First-principles data

r2SCAN gives Mg3MoO6 (#146) a calculated electronic band gap with the voids filled by Li atoms of 0.58 eV.